At the r²SCAN level, Zn₅AuAg (space group Imma, orthorhombic) shows a volume of 16.0 Å³ per atom. At the r²SCAN+rVV10 level, Ag₃Na₂Br₈ (space group C2/m, monoclinic) shows a mean Bader charge (Na) of 0.88 e, a mean Bader charge (Ag) of 0.65 e and a mean Bader charge (Br) of -0.46 e. According to r²SCAN, Au₃Cr (space group Pmmn, orthorhombic) has a net moment of 0.00 μB per atom. At the r²SCAN+U level, CrSr₃Sb₂O₉ (space group P3̄m1, trigonal) shows a states at the Fermi level of 0.075 per eV per atom. According to r²SCAN+U shifted to the HSE06 gap, Fe3OF5 (space group P1) has a refractive index at long wavelengths of 1.74, an electronic permittivity of 3.04, a refractive index at 589 nm of 1.80, a birefringence at long wavelengths of 0.141, a birefringence at 589 nm of 0.203 and an onset of direct absorption at 1 per μm of 1.88 eV. At the r²SCAN level, Ti3VC2As2 (space group P3m1) shows an electrons per atom (filled shells, Ti 3d) of 2.9, a band centre from the Fermi level (filled shells, Ti 3d) of -2.65 eV, an electrons per atom (filled shells, V 3d) of 3.9, a band centre from the Fermi level (filled shells, V 3d) of -2.49 eV, an electrons per atom (filled shells, C 2p) of 3.4 and a band centre from the Fermi level (filled shells, C 2p) of -3.57 eV. At the r²SCAN+rVV10 level, AgBIF₄ (space group C2/m, monoclinic) shows a distance to the next valence band of 0.16 eV. According to r²SCAN+U, NaFePO₄F (space group Pbcn, orthorhombic) has a net moment of 0.00 μB per atom. At the r²SCAN level, Al₃MnHf₂ (space group P6₃/mmc, hexagonal) shows a states at the Fermi level of 0.46 per eV per atom. At the r²SCAN level, ZnNi₅La₁₂ (space group Immm, orthorhombic) shows a mean Bader basin volume (La) of 29.5 Å³, a mean Bader basin volume (Ni) of 23.7 Å³ and a mean Bader basin volume (Zn) of 37.9 Å³. According to r²SCAN, CsNbO₈P₂ (space group P2₁/c, monoclinic) has a mean Bader basin volume (Cs) of 37.6 Å³, a mean Bader basin volume (Nb) of 9.3 Å³, a mean Bader basin volume (P) of 2.8 Å³ and a mean Bader basin volume (O) of 17.1 Å³. At the r²SCAN+rVV10 level, NaAcSe2 (space group R-3m) shows a volume of 30.0 Å³ per atom. At the r²SCAN+rVV10 level, MnNa₆Se₄ (space group P6₃mc, hexagonal) shows a field gradient Vzz (Mn) of 0.29 ×10²¹ V/m², a field gradient's asymmetry (Mn) of 0.01, a quadrupole coupling size (Mn) of 2.32 MHz and a highest NQR line (Mn) of 0.696 MHz. According to r²SCAN, NbGa₃Sr₃Si₂O₁₄ (space group P321, trigonal) has an electrons per atom (filled shells, Ga 4s) of 0.5, a band centre from the valence band top (filled shells, Ga 4s) of -5.56 eV, an electrons per atom (filled shells, Ga 4p) of 0.8, a band centre from the valence band top (filled shells, Ga 4p) of -3.30 eV, an electrons per atom (filled shells, Nb 4d) of 2.5 and a band centre from the valence band top (filled shells, Nb 4d) of -3.17 eV. According to r²SCAN, GaHf₅ (space group Cmmm, orthorhombic) has a colour CIELAB (L*) of 79, a colour CIELAB (a*) of 3, a colour CIELAB (b*) of 4 and a colour CIELAB (C*) of 6. According to r²SCAN, BiSc₄Sb₂Se (space group P2/m, monoclinic) has a shear modulus of 43.3 GPa, a Young's modulus of 108 GPa, a Poisson ratio of 0.25, a density of 5.99 g/cm³, a hydrostatic bulk modulus of 71.0 GPa and a universal anisotropy index of 0.67.